When trigonal Ti₃Co₂Cu (P-3m1) is calculated with r2SCAN (remark: without LO-TO splitting), the highest Γ-point phonon frequency is 281 cm⁻¹.

We ran LDA on the neutral point defect v_O (site 1 of 4) in rhombohedral Cu₂ZnO₄ (R3m) (28-atom simulation cell, with respect to the elemental phases) (remark: doubtful: it includes the strain energy of another functional's geometry) and found that its E_f is 0.83 eV.

When the (110) tetragonal Sc₃NiZn₂ surface (P4/mmm) (9.1 Å thick film) is calculated with r2SCAN, the work function φ is 3.76 eV.

We ran MACE-MPA-0 (machine-learned potential) on the (10-10) hexagonal Mn₃Ga surface (P6₃/mmc) (13.2 Å thick film) (remark: not the ground state) and found that its surface energy σ is 1.79 J/m^2.

When the point defect Si_Au in L10 AuCu (on 1 of 16 sublattice sites) is calculated with r2SCAN, the lattice constant a is 2.880 angstrom, the lattice constant c is 3.474 angstrom, the average nearest-neighbor distance at the 12-coordinate dopant site is 2.664 angstrom and the change in average atomic volume is -0.786 %.

We ran PBEsol on the point defect I_Te in tetragonal Ag₃SiTe₄ (I-42m) (on 1 of 16 sublattice sites) and found that its substitutional energy is -0.41 eV.

When InGeTe (R-3m) is calculated with HSE12, the calculated gap between the highest occupied and lowest unoccupied levels is 0.098 eV.

We ran PBEsol on the (110) surface of Ru4Ni (Immm) (8.6 Å film) and found that its work function φ is 5.17 eV.

We ran PET-MAD-S 1.6 (machine-learned potential) on the point defect La_Y in monoclinic YAu₈Al₂ (C2/m) (on 1 of 4 sublattice sites) and found that its substitutional energy is 0.11 eV.

When the (110) surface of Au8Ag (I4/mmm) (6.1 Å film) is calculated with r2SCAN, the surface energy σ is 1.03 J/m^2.

We ran r²SCAN-L on the point defect Zn_Ag in trigonal CaAg₂Se₂ (P-3m1) (on 1 of 12 sublattice sites) and found that its calculated widest band gap in the vicinity of the Fermi level is 0.825 eV and its calculated gap between the highest occupied and lowest unoccupied levels is 0.000 eV.

We ran r2SCAN on monoclinic Y₂AsTe (C2/m) and found that its lattice constant a is 7.274 angstrom, its length of lattice vector b is 4.199 angstrom, its lattice constant c is 7.474 angstrom, its mass per unit volume is 5.850 g/cm³, its average nearest-neighbor distance is 2.937 angstrom and its average distance d_avg from Y to the 6 nearest atoms is 3.006 angstrom.